First-principles data

We ran PET-OMat-S (machine-learned potential) on orthorhombic ZrTaMo4 (Cmmm, No. 65) and found that its min. optical phonon freq. at Γ (imag. as negative) is 139.6 cm^-1.
When trigonal Ir7Mn2 (P-31m, No. 162) is calculated with PBEsol (remark: not the ground state), the min. optical phonon freq. at Γ (imag. as negative) is 87.26 cm^-1.
We ran HSE06 on rhombohedral Mo3Ru2Cu3 (R32, No. 155) and found that its min. optical phonon freq. at Γ (imag. as negative) is 106.8 cm^-1.
When orthorhombic Ru2VO6 (Cmmm, No. 65) is calculated with PBEsol, the min. optical phonon freq. at Γ (imag. as negative) is 45.42 cm^-1.
When rhombohedral HgCdSTe (R3m, No. 160) (+1% biaxial strain in the (0001) plane) is calculated with SG4, the min. optical phonon freq. at Γ (imag. as negative) is 23.50 cm^-1.
When tetragonal PbZnSe2 (P4/mmm, No. 123) is calculated with PBEsol, the min. optical phonon freq. at Γ (imag. as negative) is -94.23 cm^-1.
We ran rVV10 on orthorhombic C7H13Cl2N (P2_12_12_1, No. 19) (at 2 GPa) and found that its min. optical phonon freq. at Γ (imag. as negative) is 34.17 cm^-1.
When SrCaHf2O6 (Pmn21) is calculated with SevenNet-0 (machine-learned potential), the min. optical phonon freq. at Γ (imag. as negative) is 81.67 cm^-1.
We ran SevenNet-l3i5 (machine-learned potential) on trigonal Ta3CrAl2C2 (P3m1, No. 156) and found that its min. optical phonon freq. at Γ (imag. as negative) is 48.69 cm^-1.
We ran HSE12s on cubic MnIrCoGe (F-43m, No. 216) and found that its min. optical phonon freq. at Γ (imag. as negative) is 164.5 cm^-1.
When cubic AgRu7 (Fm-3m, No. 225) is calculated with MACE-MPA-0 (machine-learned potential), the min. optical phonon freq. at Γ (imag. as negative) is -32.46 cm^-1.
We ran PET-OMat-S (machine-learned potential) on Sr2TiRuO6 (Fm-3m) and found that its min. optical phonon freq. at Γ (imag. as negative) is -37.48 cm^-1.
We ran HSEsol on hexagonal Zr6RuIn2 (P-62m, No. 189) and found that its min. optical phonon freq. at Γ (imag. as negative) is 69.95 cm^-1.
We ran EAM (force field) on hexagonal MoNi7 (P-6m2, No. 187) and found that its min. optical phonon freq. at Γ (imag. as negative) is 82.13 cm^-1.
We ran PBEsol on rhombohedral YNiAl4Sn2 (R-3m, No. 166) and found that its min. optical phonon freq. at Γ (imag. as negative) is 72.11 cm^-1.
When tetragonal In2Ge2O7 (P4_32_12, No. 96) is calculated with r2SCAN, the min. optical phonon freq. at Γ (imag. as negative) is 60.45 cm^-1, the mean electronic dielectric constant ε_∞ is 3.836, the long-wavelength refractive index n_∞ averaged over polarisation directions is 1.958 and the n_e − n_o is 0.002.
We ran PET-OMat-S (machine-learned potential) on Mg2Cu2Si3 (C2/m) and found that its min. optical phonon freq. at Γ (imag. as negative) is 92.76 cm^-1.
We ran r²SCAN+D3(BJ) on rhombohedral C4Cl3CoO4Si (R3, No. 146) and found that its min. optical phonon freq. at Γ (imag. as negative) is 55.00 cm^-1.
When trigonal Ga6Se5S (P3m1, No. 156) is calculated with rev-vdW-DF2, the min. optical phonon freq. at Γ (imag. as negative) is 13.18 cm^-1.
When ZrTa5C4 (P3m1) is calculated with HSE06, the min. optical phonon freq. at Γ (imag. as negative) is -70.73 cm^-1.
We ran PET-OMat-S (machine-learned potential) on tetragonal FeIr6Cu (P4/mmm, No. 123) and found that its min. optical phonon freq. at Γ (imag. as negative) is 84.81 cm^-1.
We ran SevenNet-l3i5 (machine-learned potential) on rhombohedral Ti3MoSe6 (R-3, No. 148) and found that its min. optical phonon freq. at Γ (imag. as negative) is 77.94 cm^-1.
We ran PET-OMat-S (machine-learned potential) on monoclinic Cu2P2O7 (P2_1/c, No. 14) and found that its min. optical phonon freq. at Γ (imag. as negative) is 67.19 cm^-1.
We ran MACE-MPA-0 (machine-learned potential) on Mg2Lu2O5 (P63/mmc) and found that its min. optical phonon freq. at Γ (imag. as negative) is 36.18 cm^-1.